1. cubic Fr2TlSbBr6 in Fm-3m, #225: r2SCAN+rVV10 Vzz at the Fr nucleus 0.00 ×10²¹ V/m², Vzz at the Tl nucleus 0.00 ×10²¹ V/m², Vzz at the Sb nucleus 0.00 ×10²¹ V/m², Vzz at the Br nucleus 25.6 ×10²¹ V/m², η of the EFG at Br 0.00, magnitude of CQ(Br) 191 MHz
2. cubic MnPd6Cu in Fm-3m, #225: DFT (r2SCAN) bulk modulus B 169 GPa
3. K3AlBi2 in Ibam: r2SCAN+rVV10 energy separation between the two highest valence bands 0.04 eV
4. cubic K4CuZn3F12 in Im-3m, #229: hybrid DFT (HSE06) calculated electronic band gap 4.09 eV